* reaction SiCl2OC(CH3)(CHC(CH3)(O))* → SiClOC(CH3)(CHC(CH3)(O))* + Cl* on Ni/Si-terminated NiSi(010) (axes b < a < c): RPBE//rev-vdW-DF2 (remark: not checked against measurements) reaction energy (each species adsorbed separately) -0.37 eV
* ZrO$_{2}$ (polar orthorhombic Pca2₁) doped with La on 6.25% of the cation sublattice and charge-balanced by vacancies on 1.56% of O sites, (111) film at +1% biaxial strain, one quasi-random Zr30La2O63 cell, single domain, axis 1 the long one and 3 along the polarization as counted from fluorite: LDA (remark: not checked against measurements) piezoelectric constant e33 -1.64 C/m², piezoelectric constant e31 -1.30 C/m², piezoelectric constant e32 -1.75 C/m², piezoelectric constant e15 -0.18 C/m², piezoelectric constant e24 0.77 C/m²
* layer of Br adatoms on the Si-terminated (110) surface of Mo$_{3}$Si, 1.35 nm² cell: rev-vdW-DF2 (remark: the surface itself rearranges) work function (10.3 per nm²) 5.06 eV, mean Bader charge per adsorbate (10.3 per nm²) -0.51 e
* the transition state in the aqueous cleavage of the Zr-O bond of Zr(OH)2F-OZr(OH)3 (a cluster model of ZrO2) by water, 3 further explicit waters, in pure water, hydrolysis; at this point: Zr-O breaks: B3LYP-D4/C-PCM Zr-O distance (bond to the leaving group) 3.194 Å, magnitude of the imaginary frequency 65 cm-1